When trigonal BeF2(10-11) on top of cubic ZnSe(110) is calculated with r²SCAN+rVV10, the work of separation is 0.327 J/m², the shortest distance across is 2.11 Å and the interface dipole is 0.197 eV.
We ran r²SCAN+rVV10 on cubic NaF(100) on top of tetragonal AgAlSe2(110) and found that its work of separation is 0.393 J/m², its shortest distance across is 1.73 Å and its interface dipole is -1.66 eV.
When orthorhombic Ti6Ge5(110) on top of orthorhombic Na2PtO2(011) is calculated with r²SCAN+rVV10 (remark: this method failed a lab check: work of separation), the work of separation is 0.946 J/m².
We ran r²SCAN+rVV10 on Fm-3m YSb(100) on Fm-3m Au(100) and found that its work of separation is 1.74 J/m², its shortest distance across is 2.65 Å and its contact potential is -1.05 eV.
We ran r²SCAN+rVV10 on tetragonal KN3(001) on top of cubic PbS(100) and found that its work of separation is 0.329 J/m², its shortest distance across is 2.90 Å and its interface dipole is -0.339 eV.
When rhombohedral KLaO2(10-14) on top of cubic SrO(100) is calculated with r²SCAN+rVV10, the work of separation is 1.33 J/m², the shortest distance across is 2.51 Å and the interface dipole is -0.239 eV.
We ran r²SCAN+rVV10 on R-3m SnSb2Te4(0001) on Cmcm KCuO2(010) and found that its work of separation is 0.161 J/m², its shortest distance across is 3.52 Å and its interface dipole is 1.09 eV.
When monoclinic Te2O5(001) on top of rhombohedral Al2O3(01-12), coincidence cell 2 is calculated with r²SCAN+rVV10, the work of separation is 1.53 J/m², the shortest distance across is 1.82 Å and the interface dipole is 0.906 eV.
When rhombohedral AgScO2(01-12) on top of trigonal Se(10-10) is calculated with r²SCAN+rVV10, the work of separation is 0.420 J/m², the shortest distance across is 2.73 Å and the interface dipole is 0.140 eV.
We ran r²SCAN+rVV10 on tetragonal BaSe3(100) on top of rhombohedral RbSmO2(0001) and found that its work of separation is 0.247 J/m², its shortest distance across is 3.40 Å and its interface dipole is 2.62 eV.
We ran r²SCAN+rVV10 on 3C-Ag(110) on top of orthorhombic PrScO3(100), coincidence cell 2 (remark: this method failed a lab check: work of separation) and found that its work of separation is 1.02 J/m².
We ran r²SCAN+rVV10 on cubic Ca(110) on top of cubic AlP(110) (remark: this method failed a lab check: work of separation) and found that its work of separation is 2.01 J/m².
We ran r²SCAN+rVV10 on F-43m InAs(110) on R3m GeTe(11-20), fit 2 and found that its work of separation is 0.557 J/m², its shortest distance across is 2.61 Å and its interface dipole is -0.205 eV.
When Fm-3m MgS(100) on Fm-3m Xe(111) is calculated with r²SCAN+rVV10, the work of separation is 0.185 J/m², the shortest distance across is 3.66 Å and the interface dipole is 0.327 eV.
When orthorhombic LiC(101) on top of tetragonal CuInSe2(110) is calculated with r²SCAN+rVV10, the work of separation is 0.422 J/m², the shortest distance across is 1.91 Å and the interface dipole is -1.88 eV.
When NaCl-type NaI(100) on top of chalcopyrite-type ZnSnSb2(100) is calculated with r²SCAN+rVV10, the work of separation is 0.190 J/m², the shortest distance across is 3.15 Å and the interface dipole is -0.0774 eV.